r²SCAN predicts that Rb₅Cd₂Tl₁₁ (space group Amm2) has a nearest neighbours (Cd–Cd) of 2.84 Å, a nearest neighbours (Tl–Tl) of 3.13 Å, a nearest neighbours (Cd–Tl) of 3.24 Å and a nearest neighbours (Rb–Tl) of 3.71 Å.
r2SCAN+rVV10 predicts that Na₂PbUSe₄ (space group P2/m) has a nearest neighbours (U–Se) of 2.80 Å, a nearest neighbours (Na–Se) of 2.96 Å and a nearest neighbours (Pb–Se) of 3.02 Å.
r²SCAN predicts that Mg₆NiSn (space group P4₂cm) has a nearest neighbours (Mg–Ni) of 2.53 Å, a nearest neighbours (Ni–Sn) of 2.64 Å and a nearest neighbours (Mg–Sn) of 2.89 Å.
r²SCAN predicts that Au2AgGe (space group Fm-3m) has a nearest neighbours (Au–Ag) of 2.85 Å and a nearest neighbours (Au–Ge) of 2.85 Å.
r²SCAN gives LaScPd₂Sn₂ (space group P3̄m1) a nearest neighbours (Pd–Sn) of 2.68 Å, a nearest neighbours (Sc–Pd) of 2.96 Å and a nearest neighbours (La–Sn) of 3.38 Å.
r2SCAN+rVV10 gives Ca₂In₂S₅ (space group P3̄m1) a nearest neighbours (In–S) of 2.37 Å and a nearest neighbours (Ca–S) of 2.76 Å.
r²SCAN gives Ta₁₃Sn₃ (space group Amm2) a nearest neighbours (Ta–Ta) of 2.80 Å and a nearest neighbours (Ta–Sn) of 2.84 Å.
r²SCAN predicts that Ba₂Rh₃ (space group Cmce) has a nearest neighbours (Rh–Rh) of 2.59 Å and a nearest neighbours (Ba–Rh) of 3.19 Å.